r2SCAN+U run on NiCo2SiO4 (space group Cm) finished: electron mass (along b) = 0.39 m_e, electron mass (at 5° from [101]) = 0.57 m_e, electron mass (at 10° from [10−1]) = 0.77 m_e